Calculated properties

| crystal | space group | functional | volume per atom [Å³/atom] |
|---|---|---|---|
| Te2TiO6 | P21/c | MACE-MPA-0 (machine-learned potential) | 16.8 |